DFT results

[VASP (PBEsol)] Cu Σ5(210) grain boundary with two B atoms: work of separation per unit area = 3.45 J m⁻², GB segregation energy = -1.53 eV per solute, grain boundary expansion = 0.550 Å
[GGA-PBEsol] Ir/Si(110): work of separation per unit area = 6.64 J m⁻², Fermi-level pinning slope S = 0.10
[GGA-PBE] CoSi2 on Si, type B, 1/3 P in plane 2, doped to 3 × 10²⁰ cm⁻³: work of separation per unit area = 2.61 J m⁻²
[GGA-PBEsol] ZrN on 2.3 nm HfO2 and 0.7 nm SiO2, cap plane with 2 Al and 1 Zr, oxygen plane with 3 vacant, contact plane with 4 vacant, second plane with 2 O: work of separation per unit area = 6.53 J m⁻²
[our DFT code (PBE)] Ti Σ7(21-30) with Ru: work of separation per unit area = 3.54 J m⁻², GB segregation energy = -1.07 eV per solute, ΔE_seg of the most weakly bound solute = -1.07 eV, grain boundary expansion = 0.411 Å
[our DFT code (LDA)] Zr3Si5-contacted silicon at a doping level of 3×10²⁰/cm³: work of separation per unit area = 2.66 J m⁻², depth of the Fermi level in the slab's own bands = 0.11 eV, log₁₀ ρc,n = -9.46 Ω cm², common logarithm of the p-contact specific contact resistance = -8.39 Ω cm²
[GGA-PBEsol] Rh contact on (110)-oriented GaP: work of separation per unit area = 5.58 J m⁻²
[VASP (PBEsol)] Ni Σ5(310) GB + B + Ta: work of separation per unit area = 5.15 J m⁻², GB segregation energy = -1.24 eV per solute, embrittling energy = -0.561 eV per solute
[GGA-PBEsol] WC/HfO2/SiO2 (t_HfO2 = 1.4 nm, t_SiO2 = 0.4 nm, O plane with 3 N): work of separation per unit area = 6.99 J m⁻²
[GGA-PBE] TiN on 1.8 nm HfO2 and 0.4 nm SiO2, oxygen plane with 3 N, contact plane with 2 Pt and 2 Ru: work of separation per unit area = 5.04 J m⁻²
[GGA-PBE] Ag Σ5(210) with B and Y: work of separation per unit area = 1.52 J m⁻², ΔE_seg of the most weakly bound solute = -0.934 eV, grain boundary expansion = 1.00 Å
[our DFT code (LDA)] Sc3Si5 on Si, doped to 3 × 10²⁰ cm⁻³: work of separation per unit area = 2.85 J m⁻², depth of the Fermi level in the slab's own bands = 0.021 eV, log₁₀ ρc,n = -9.41 Ω cm², common logarithm of the p-contact specific contact resistance = -8.54 Ω cm²
[GGA-PBE] Cu Σ5(210) with C and Zr: work of separation per unit area = 2.61 J m⁻², GB segregation energy = -1.60 eV per solute, ΔE_seg of the most weakly bound solute = -1.76 eV, grain boundary expansion = 1.06 Å
[GGA-PBE] TiC on 2.5 nm HfO2 and 0.7 nm SiO2, oxygen plane with 2 N, contact plane with 4 Ga: work of separation per unit area = 3.76 J m⁻²
[VASP (PBEsol)] Ru Σ7(21-30) GB + 2B: work of separation per unit area = 5.95 J m⁻², GB segregation energy = -2.37 eV per solute, embrittling energy = -0.194 eV per solute
[GGA-PBE] type-A NiSi2/Si interface with Pt first and a doping concentration of 3 × 10²⁰ cm⁻³: work of separation per unit area = 1.86 J m⁻²
[GGA-PBE] Σ7(21-30) grain boundary in ruthenium with segregated palladium: work of separation per unit area = 4.52 J m⁻², embrittling energy = 0.717 eV per solute, ΔE_seg of the most weakly bound solute = -0.718 eV, grain boundary expansion = 0.802 Å
[GGA-PBEsol] NbN on 1.4 nm HfO2 and 0.8 nm SiO2, oxygen plane with 3 N, contact plane with 4 Hf, second plane with 4 C: work of separation per unit area = 8.25 J m⁻²
[GGA-PBE] NbC/HfO2(2.5 nm)/SiO2(0.7 nm) MOS structure whose oxygen and contact planes respectively contain 3 N and 4 Ga: work of separation per unit area = 4.25 J m⁻²
[GGA-PBE] silver-decorated Σ5(210) boundary of copper: work of separation per unit area = 2.22 J m⁻², GB segregation energy = -0.543 eV per solute, embrittling energy = 0.234 eV per solute, ΔE_seg of the most weakly bound solute = -0.543 eV
[GGA-PBE] TaC/HfO2/SiO2 stack (t_HfO2 = 2.5 nm, t_SiO2 = 0.5 nm) with 1 cap-plane Al and 3 oxygen-plane N atoms: work of separation per unit area = 7.23 J m⁻²
[GGA-PBEsol] Rh/ZnS(1 ML)/Si(110): work of separation per unit area = 2.16 J m⁻², Fermi-level pinning slope S = 0.17
[GGA-PBEsol] Al/Si(110): work of separation per unit area = 2.37 J m⁻², Fermi-level pinning slope S = 0.10
[VASP (PBEsol)] Ru Σ7(21-30) with B and Nb: work of separation per unit area = 5.75 J m⁻², GB segregation energy = -1.79 eV per solute, embrittling energy = -0.011 eV per solute
[GGA-PBEsol] MoC/HfO2/SiO2 stack (t_HfO2 = 1.2 nm, t_SiO2 = 0.4 nm) with 2 cap-plane Al and 1 oxygen-plane N atoms: work of separation per unit area = 6.57 J m⁻²
[our DFT code (PBE)] Ni Σ5(100) twist with two B: work of separation per unit area = 4.17 J m⁻², GB segregation energy = -1.51 eV per solute, embrittling energy = -0.715 eV per solute
[VASP (PBEsol)] (Al, Ge)-codoped Ru (10-12) twin grain boundary: work of separation per unit area = 5.47 J m⁻², embrittling energy = 0.895 eV per solute, grain boundary expansion = 0.792 Å
[our DFT code (PBE)] Cu Σ5(210) with Ag and O: work of separation per unit area = 1.85 J m⁻², GB segregation energy = -1.02 eV per solute
[GGA-PBE] HfN/2.6 nm HfO2/0.5 nm SiO2 gate stack whose O layer contains 2 C and 1 N and whose second atomic layer contains 2 vacancy site(s): work of separation per unit area = 5.57 J m⁻²
[GGA-PBE] Ta Σ5(310) grain boundary with two B atoms: work of separation per unit area = 5.08 J m⁻², GB segregation energy = -2.71 eV per solute, embrittling energy = -1.74 eV per solute, ΔE_seg of the most weakly bound solute = -2.74 eV
[GGA-PBE] Ir Σ5(210) with two Zr: work of separation per unit area = 4.84 J m⁻², GB segregation energy = -1.33 eV per solute, embrittling energy = -0.216 eV per solute, ΔE_seg of the most weakly bound solute = -1.39 eV
[VASP (PBEsol)] Ru Σ7(21-30) grain boundary with B and Ta solutes: work of separation per unit area = 5.88 J m⁻², GB segregation energy = -1.71 eV per solute, embrittling energy = -0.128 eV per solute